Calculated properties

With PBE+D4, we obtain for the (100) facet of In2AlN3 [Cmc21] (15.4 Å thick) (remark: doubtful: it includes the strain energy of another functional's geometry) a surface energy of 1.8 J/m2. With r²SCAN+D3(BJ), we obtain for a 2D slab of Bi2OS2 [P4/nmm] (1 monolayer) an electron affinity of 4.0 eV. With HSE06@PBE, we obtain for a 2D slab of MoSeTe [P63mc] (number of layers: 2) (remark: doubtful) an ionization potential (IP) of 5.6 eV. Calculations on hexagonal close-packed Mg with LDA (remark: doubtful) yield a D(E) averaged from about 0.4 eV below to about 0.4 eV above E_F of 0.347 states/eV per atom.